Relaxed structures from a DFT study of Ge on Ga's site at the Ga core of the perfect 60° dislocation in GaAs (F-43m)

They can include metastable forms and reference structures, such as a clean host or a free molecule. Learned potentials proposed many of the starting structures, and made any amorphous part.

The defect in the dipole's cell (As288Ga287Ge, charge +1, net moment 0.5 μB), relaxed in r2SCAN:
576
Lattice="18.9511 -19.7375 -0.8986 22.6495 19.7375 0.508 0 0 16.0337" pbc="T T T"
As 24.781 -0.44 -0.218
As 23.012 -3.711 0.012
Ga 18.336 -2.878 -0.005
Ga 25.317 -2.869 0.015
Ga 23.181 -6.173 0.14
As 16.097 -3.752 0.083
As 20.645 -16.858 0.207
Ga 23.025 -16.022 0.204
As 23.19 -13.555 0.235
As 25.608 -10.27 0.23
Ga 20.929 -9.452 0.221
As 20.873 -6.992 0.161
As 27.962 -6.913 0.205
Ga 16.269 -6.193 0.221
As 30.353 -3.423 0.184
Ga 16.13 -16.032 0.263
As 16.278 -13.58 0.325
Ga 25.555 -12.762 0.251
Ga 18.582 -12.739 0.263
As 18.624 -10.284 0.265
Ga 27.955 -9.434 0.271
Ga 30.304 -5.984 0.272
Ga 14.07 -9.479 0.384
As 14.012 -7.057 0.388
Ga 11.644 -3.015 0.411
As 11.137 -0.642 0.384
As 11.785 -10.285 0.512
Ga 32.911 -2.763 0.463
Ga 9.475 -6.368 0.62
As 7.161 -7.047 0.727
As 9.47 -3.986 0.746
As 33.651 -0.369 0.652
As 40.429 -0.436 0.658
Ga 36.013 0.428 0.663
As 36.474 2.862 0.833
Ga 5.171 -2.854 0.876
Ga 1.2 0.443 1.044
Ga 32.118 3.998 1.01
Ga 34.442 7.048 0.96
As 5.71 -0.438 1.071
Ga 8.135 0.334 1.067
As 8.821 2.746 1.138
As 32.123 6.38 1.062
Ge 30.334 0.87 1.224
As 29.844 3.233 1.243
Ga 29.812 10.283 1.168
Ga 11.357 3.452 1.267
As 11.314 6.003 1.251
Ga 13.65 6.923 1.329
Ga 27.551 7.088 1.267
As 13.656 9.444 1.275
As 27.517 9.506 1.272
Ga 16.001 10.268 1.348
As 16.063 12.756 1.348
Ga 25.33 13.592 1.342
Ga 25.446 3.743 1.421
As 18.404 6.151 1.413
As 25.307 6.189 1.368
Ga 20.709 6.981 1.412
As 20.668 9.443 1.379
Ga 22.972 10.281 1.357
As 23.027 12.739 1.38
Ga 18.422 13.553 1.392
As 25.504 16.044 1.419
As 14.445 -0.541 1.545
As 16.251 2.834 1.468
As 23.21 2.861 1.522
Ga 18.554 3.685 1.501
As 18.621 16.019 1.45
Ga 20.995 16.864 1.46
Ga 16.676 0.387 1.671
As 21.358 -0.44 1.761
As 28.285 -0.295 1.784
Ga 23.613 0.422 1.754
As 19.517 -3.716 2.022
Ga 21.795 -2.881 1.986
As 26.615 -3.629 2.061
Ga 14.931 -2.925 2.068
Ga 28.96 -2.721 2.102
Ga 19.538 -16.019 2.219
Ga 22.042 -12.729 2.239
As 22.096 -10.263 2.227
Ga 24.428 -9.445 2.223
As 17.419 -7.015 2.225
As 24.396 -6.966 2.159
Ga 19.699 -6.171 2.157
Ga 26.725 -6.117 2.183
As 17.201 -16.883 2.257
As 19.711 -13.561 2.261
Ga 15.172 -12.737 2.341
As 29.117 -10.317 2.293
Ga 17.481 -9.462 2.274
As 31.475 -6.887 2.305
As 15.196 -10.301 2.373
Ga 12.871 -6.263 2.409
Ga 33.853 -6.126 2.447
As 12.747 -3.851 2.396
Ga 10.638 -9.519 2.54
As 34.011 -3.643 2.498
Ga 32.509 0.722 2.53
As 10.614 -7.121 2.598
Ga 36.447 -2.87 2.56
As 36.988 -0.441 2.689
Ga 39.364 0.42 2.679
Ga 6.074 -6.205 2.756
Ga 8.462 -3.091 2.792
Ga 35.434 3.77 2.844
As 6.16 -3.774 2.856
As 35.528 6.196 2.939
As 2.273 -0.415 3.043
As 33.13 3.056 2.96
As 9.049 -0.725 3.094
Ga 4.651 0.438 3.073
As 5.204 2.866 3.105
Ga 7.653 3.623 3.136
Ga 30.987 7.121 3.1
As 7.759 6.114 3.161
Ga 10.139 6.891 3.234
As 30.963 9.521 3.152
As 12.668 2.707 3.31
Ga 28.725 3.931 3.284
As 28.703 6.336 3.263
Ga 12.487 10.319 3.257
Ga 26.389 10.313 3.291
As 26.424 12.748 3.333
Ga 13.148 0.238 3.429
Ga 14.988 3.636 3.428
As 14.878 6.122 3.358
As 21.879 6.16 3.424
Ga 17.206 6.964 3.403
Ga 24.157 7.007 3.376
As 17.179 9.441 3.362
As 24.111 9.457 3.356
Ga 19.508 10.261 3.383
As 19.572 12.727 3.395
Ga 21.9 13.563 3.393
Ga 24.433 16.889 3.439
As 19.765 2.857 3.532
As 26.57 2.932 3.459
Ga 22.04 3.704 3.51
As 22.098 16.022 3.455
As 17.895 -0.445 3.724
Ga 20.156 0.41 3.723
Ga 27.071 0.534 3.748
As 24.847 -0.418 3.787
As 23.019 -3.701 4.019
Ga 18.336 -2.879 4.004
Ga 25.327 -2.857 4.024
Ga 23.185 -6.166 4.147
As 16.097 -3.753 4.091
As 20.645 -16.858 4.216
Ga 23.025 -16.022 4.212
As 23.189 -13.556 4.243
As 25.607 -10.272 4.238
Ga 20.929 -9.45 4.228
As 20.877 -6.988 4.168
As 27.956 -6.917 4.212
Ga 16.268 -6.194 4.229
As 30.325 -3.433 4.184
Ga 16.106 -16.038 4.265
As 16.269 -13.584 4.332
Ga 25.554 -12.763 4.259
Ga 18.575 -12.741 4.27
As 18.623 -10.284 4.273
Ga 27.953 -9.437 4.277
Ga 30.295 -5.989 4.275
Ga 14.068 -9.483 4.392
As 14.011 -7.06 4.396
Ga 11.645 -3.015 4.42
As 11.138 -0.641 4.393
As 11.784 -10.293 4.52
Ga 32.845 -2.725 4.475
Ga 9.476 -6.367 4.63
As 33.366 -0.279 4.615
As 7.162 -7.047 4.737
As 40.437 -0.441 4.668
Ga 35.834 0.449 4.651
As 9.471 -3.985 4.755
As 36.436 2.862 4.833
Ga 5.171 -2.855 4.885
Ga 32.13 3.956 5.018
Ga 34.441 7.038 4.966
As 5.71 -0.439 5.079
Ga 8.135 0.333 5.076
Ga 1.204 0.443 5.053
As 8.821 2.745 5.146
As 32.129 6.347 5.071
As 29.894 3.123 5.223
Ga 29.813 10.284 5.18
Ga 11.356 3.452 5.275
As 11.314 6.003 5.259
Ga 13.65 6.923 5.337
Ga 27.552 7.095 5.282
As 13.656 9.444 5.283
As 27.517 9.511 5.285
As 18.405 6.15 5.423
As 25.308 6.195 5.383
Ga 20.711 6.98 5.424
As 20.669 9.442 5.389
Ga 16.001 10.268 5.356
Ga 22.973 10.28 5.367
As 23.028 12.738 5.39
As 16.064 12.757 5.355
Ga 18.423 13.553 5.4
Ga 25.331 13.588 5.355
As 25.505 16.041 5.429
As 16.253 2.834 5.477
As 23.203 2.86 5.536
Ga 18.557 3.685 5.511
Ga 25.433 3.751 5.46
As 18.621 16.017 5.457
Ga 20.995 16.86 5.468
As 14.446 -0.541 5.555
Ga 16.677 0.387 5.682
Ga 23.63 0.422 5.748
As 21.369 -0.439 5.764
As 28.266 -0.359 5.8
As 19.519 -3.714 6.03
Ga 21.798 -2.88 5.994
As 26.604 -3.655 6.072
Ga 14.932 -2.926 6.077
Ga 28.95 -2.773 6.127
Ga 30.246 0.908 6.112
Ga 19.527 -16.022 6.222
Ga 22.037 -12.733 6.246
As 22.092 -10.267 6.235
Ga 24.423 -9.451 6.231
As 17.421 -7.012 6.233
As 24.389 -6.975 6.168
Ga 19.701 -6.169 6.164
Ga 26.716 -6.135 6.193
As 17.187 -16.884 6.256
As 19.705 -13.564 6.267
As 29.117 -10.316 6.3
Ga 17.484 -9.459 6.282
As 31.473 -6.884 6.309
Ga 15.178 -12.73 6.351
As 15.199 -10.296 6.382
Ga 12.871 -6.265 6.417
Ga 33.85 -6.116 6.446
As 12.748 -3.853 6.405
Ga 10.639 -9.523 6.548
As 34.005 -3.627 6.481
As 10.614 -7.125 6.606
Ga 36.439 -2.861 6.558
As 36.932 -0.425 6.644
Ga 39.328 0.421 6.657
Ga 6.074 -6.207 6.765
Ga 8.462 -3.092 6.8
Ga 32.558 0.726 6.761
As 6.16 -3.776 6.865
Ga 35.454 3.787 6.864
As 33.167 3.078 6.991
As 35.536 6.209 6.951
As 9.048 -0.726 7.102
As 2.275 -0.414 7.05
Ga 4.652 0.439 7.082
As 5.204 2.866 7.113
Ga 7.653 3.623 7.144
Ga 30.996 7.109 7.103
Ga 28.758 3.92 7.238
As 7.759 6.115 7.169
Ga 10.139 6.892 7.242
As 30.965 9.512 7.158
As 12.667 2.706 7.318
As 28.712 6.324 7.265
Ga 12.486 10.321 7.265
Ga 26.393 10.304 7.31
As 26.426 12.741 7.346
Ga 13.146 0.237 7.436
Ga 14.987 3.636 7.436
As 14.877 6.122 7.365
As 21.882 6.158 7.436
Ga 17.204 6.964 7.411
Ga 24.16 7.008 7.391
As 17.178 9.441 7.369
As 24.111 9.457 7.368
Ga 19.507 10.261 7.391
As 19.571 12.728 7.402
Ga 21.899 13.563 7.402
Ga 24.432 16.891 7.445
As 19.767 2.856 7.544
As 26.598 2.915 7.462
Ga 22.042 3.701 7.527
As 22.098 16.022 7.463
As 17.905 -0.443 7.733
Ga 20.17 0.41 7.731
As 24.822 -0.433 7.802
Ga 27.042 0.496 7.757
As 23.016 -3.707 8.029
Ga 18.338 -2.878 8.012
Ga 25.324 -2.87 8.035
As 16.098 -3.752 8.1
As 20.639 -16.858 8.219
Ga 23.021 -16.023 8.218
As 23.187 -13.557 8.25
As 25.606 -10.273 8.246
Ga 20.928 -9.451 8.237
As 20.874 -6.99 8.177
As 27.958 -6.92 8.221
Ga 16.269 -6.193 8.237
Ga 23.182 -6.171 8.156
As 30.337 -3.436 8.202
Ga 16.117 -16.036 8.277
As 16.273 -13.582 8.341
Ga 25.553 -12.764 8.266
Ga 18.578 -12.74 8.279
As 18.623 -10.284 8.282
Ga 27.953 -9.439 8.286
Ga 30.3 -5.993 8.285
Ga 14.069 -9.481 8.401
As 14.012 -7.059 8.405
Ga 11.644 -3.017 8.428
As 11.137 -0.644 8.4
As 11.785 -10.291 8.53
Ga 32.878 -2.747 8.489
Ga 9.475 -6.371 8.638
As 7.162 -7.054 8.745
As 40.414 -0.433 8.655
As 33.522 -0.33 8.702
Ga 35.92 0.44 8.683
As 9.47 -3.988 8.763
As 36.456 2.865 8.849
Ga 5.172 -2.854 8.892
Ga 32.133 3.963 9.034
Ga 34.442 7.041 8.978
As 5.712 -0.438 9.086
Ga 8.136 0.334 9.084
Ga 1.19 0.444 9.051
As 32.13 6.352 9.085
As 8.822 2.746 9.154
As 29.894 3.121 9.226
Ga 29.815 10.275 9.187
Ga 11.356 3.453 9.283
As 11.314 6.003 9.267
Ga 13.65 6.924 9.345
Ga 27.57 7.058 9.301
As 13.655 9.445 9.29
As 27.525 9.484 9.297
As 18.403 6.15 9.43
As 25.315 6.185 9.392
Ga 20.708 6.98 9.43
As 20.667 9.442 9.396
Ga 15.999 10.271 9.36
Ga 22.97 10.281 9.376
As 23.027 12.738 9.397
As 16.061 12.761 9.356
Ga 18.42 13.557 9.405
Ga 25.329 13.593 9.36
As 25.505 16.044 9.435
As 16.25 2.834 9.485
As 23.221 2.858 9.546
Ga 18.553 3.684 9.519
Ga 25.46 3.74 9.466
As 18.616 16.024 9.456
Ga 20.991 16.865 9.472
As 14.445 -0.542 9.562
Ga 16.676 0.386 9.687
As 21.375 -0.438 9.779
As 28.276 -0.361 9.812
Ga 23.638 0.419 9.774
As 19.52 -3.714 10.039
Ga 21.799 -2.88 10.004
As 26.606 -3.658 10.083
Ga 14.931 -2.926 10.085
Ga 28.952 -2.773 10.138
Ga 30.28 0.889 10.064
Ga 19.536 -16.02 10.233
As 22.093 -10.267 10.244
Ga 24.424 -9.452 10.24
As 17.421 -7.012 10.242
As 24.389 -6.976 10.177
Ga 19.701 -6.169 10.173
Ga 26.717 -6.137 10.202
As 17.199 -16.882 10.268
As 19.709 -13.562 10.276
Ga 22.04 -12.732 10.255
As 29.117 -10.318 10.31
Ga 17.484 -9.459 10.291
As 31.474 -6.889 10.321
Ga 15.18 -12.73 10.36
As 15.199 -10.295 10.391
Ga 12.871 -6.266 10.426
As 12.747 -3.853 10.413
Ga 33.853 -6.132 10.458
As 34.016 -3.648 10.5
Ga 10.638 -9.525 10.558
As 10.613 -7.126 10.615
Ga 36.451 -2.87 10.572
As 36.986 -0.439 10.673
Ga 39.364 0.422 10.678
Ga 32.585 0.722 10.742
Ga 6.073 -6.206 10.77
Ga 8.462 -3.092 10.808
As 6.159 -3.775 10.872
Ga 35.456 3.788 10.873
As 2.271 -0.412 11.049
As 33.169 3.077 11.006
As 35.538 6.209 10.962
As 9.048 -0.725 11.11
Ga 4.649 0.44 11.085
As 5.202 2.866 11.119
Ga 30.996 7.107 11.118
Ga 7.652 3.623 11.152
As 7.758 6.114 11.177
As 30.964 9.51 11.169
As 12.666 2.707 11.327
Ga 28.798 3.851 11.306
As 28.73 6.275 11.291
Ga 10.138 6.891 11.25
Ga 12.486 10.318 11.274
Ga 26.389 10.312 11.303
As 26.424 12.747 11.347
Ga 13.147 0.238 11.444
Ga 14.986 3.637 11.444
As 14.876 6.122 11.374
As 21.879 6.159 11.44
Ga 17.204 6.965 11.418
Ga 24.158 7.004 11.395
As 17.177 9.442 11.375
As 24.11 9.456 11.372
Ga 19.505 10.262 11.397
As 19.57 12.729 11.407
Ga 21.898 13.565 11.407
As 19.766 2.857 11.548
As 26.609 2.906 11.483
Ga 22.042 3.702 11.528
As 22.098 16.024 11.466
Ga 24.432 16.893 11.451
As 17.896 -0.445 11.738
Ga 20.157 0.409 11.735
As 24.855 -0.428 11.822
Ga 27.091 0.497 11.795
As 23.019 -3.705 12.038
Ga 18.335 -2.879 12.02
Ga 25.328 -2.868 12.046
As 16.096 -3.753 12.108
As 20.647 -16.857 12.229
Ga 23.026 -16.022 12.228
Ga 20.93 -9.45 12.246
As 20.876 -6.989 12.186
As 27.957 -6.921 12.231
Ga 16.267 -6.194 12.246
Ga 23.184 -6.17 12.165
As 30.333 -3.441 12.215
Ga 16.125 -16.033 12.287
As 16.277 -13.58 12.35
As 23.19 -13.556 12.259
Ga 25.554 -12.764 12.275
Ga 18.582 -12.739 12.288
As 18.625 -10.283 12.29
As 25.607 -10.273 12.255
Ga 27.953 -9.439 12.295
Ga 30.299 -5.995 12.295
Ga 14.067 -9.484 12.41
As 14.01 -7.061 12.413
Ga 11.645 -3.015 12.437
As 11.137 -0.642 12.409
As 11.782 -10.296 12.539
Ga 32.87 -2.77 12.496
Ga 9.475 -6.368 12.645
As 33.538 -0.352 12.673
As 40.448 -0.44 12.667
Ga 35.951 0.445 12.692
As 7.161 -7.046 12.751
As 9.471 -3.986 12.771
Ga 5.17 -2.853 12.9
As 36.461 2.871 12.858
Ga 32.119 3.944 13.048
Ga 34.438 7.034 12.988
As 5.706 -0.437 13.094
Ga 8.132 0.333 13.091
Ga 1.21 0.444 13.061
As 32.126 6.338 13.097
As 8.819 2.745 13.162
Ga 29.811 10.284 13.191
As 29.932 3 13.311
Ga 11.355 3.452 13.292
As 11.313 6.003 13.276
Ga 27.554 7.086 13.279
As 13.655 9.444 13.3
As 27.517 9.504 13.29
As 18.403 6.152 13.437
As 25.311 6.184 13.394
Ga 13.649 6.923 13.354
Ga 20.708 6.981 13.437
As 20.667 9.444 13.404
Ga 16.001 10.264 13.37
Ga 22.97 10.282 13.381
As 23.025 12.741 13.404
As 16.066 12.751 13.367
Ga 18.424 13.55 13.414
Ga 25.329 13.593 13.367
As 25.502 16.045 13.443
As 16.251 2.835 13.492
As 23.21 2.86 13.548
Ga 18.554 3.686 13.525
Ga 25.451 3.735 13.476
As 18.629 16.014 13.466
Ga 21.002 16.861 13.481
As 14.445 -0.541 13.571
Ga 16.676 0.387 13.696
As 21.358 -0.441 13.777
Ga 23.614 0.42 13.763
As 28.321 -0.349 13.863
As 19.517 -3.715 14.047
Ga 21.796 -2.882 14.011
As 26.607 -3.656 14.092
Ga 14.931 -2.925 14.093
Ga 19.54 -16.02 14.242
Ga 24.425 -9.451 14.248
As 24.389 -6.976 14.186
Ga 19.7 -6.17 14.182
Ga 26.717 -6.134 14.211
Ga 28.952 -2.764 14.153
As 17.205 -16.881 14.277
As 19.711 -13.562 14.286
Ga 22.041 -12.731 14.264
As 22.094 -10.266 14.253
As 29.117 -10.317 14.319
Ga 17.485 -9.458 14.299
As 17.421 -7.012 14.251
As 31.476 -6.887 14.331
Ga 15.185 -12.727 14.368
As 15.2 -10.293 14.4
Ga 12.871 -6.264 14.434
As 12.748 -3.852 14.422
Ga 33.857 -6.138 14.465
As 34.03 -3.657 14.5
Ga 30.294 0.844 14.539
Ga 10.638 -9.52 14.564
As 10.614 -7.122 14.623
Ga 36.464 -2.874 14.575
As 37.021 -0.447 14.671
Ga 39.386 0.42 14.678
Ga 32.753 0.707 14.734
Ga 6.073 -6.205 14.779
Ga 8.461 -3.091 14.816
As 6.159 -3.774 14.881
Ga 35.475 3.793 14.89
As 33.181 3.088 15.019
As 35.543 6.213 14.971
As 9.047 -0.725 15.118
As 2.272 -0.412 15.067
Ga 4.65 0.439 15.098
As 5.204 2.866 15.13
Ga 30.984 7.123 15.112
Ga 7.652 3.623 15.161
Ga 28.758 3.943 15.233
As 7.759 6.115 15.186
As 30.962 9.523 15.173
As 12.667 2.707 15.335
As 28.699 6.343 15.273
Ga 10.138 6.892 15.26
Ga 12.486 10.319 15.284
Ga 26.39 10.309 15.312
As 14.877 6.122 15.382
As 21.88 6.159 15.447
Ga 17.205 6.964 15.427
Ga 24.159 7.008 15.398
As 17.178 9.441 15.386
As 24.109 9.458 15.379
Ga 19.507 10.262 15.407
As 19.571 12.728 15.419
As 26.424 12.746 15.356
Ga 21.899 13.564 15.418
Ga 13.146 0.238 15.453
As 26.607 2.899 15.475
Ga 14.987 3.637 15.452
Ga 22.039 3.702 15.535
As 22.098 16.024 15.481
Ga 24.432 16.893 15.463
As 19.764 2.857 15.556
As 17.899 -0.444 15.748
Ga 20.162 0.41 15.745
Ga 27.003 0.456 15.767
